CdGa2SnAs4 in I-42m
functional: HSE
calculated energy gap: 0.58 eV

rhombohedral CsSbCl₆ in R3̄, #148, +2.4% biaxial strain parallel to (0001), zero out-of-plane strain
functional: r2SCAN+D3(BJ)-ATM
static dielectric constant κ: 5.7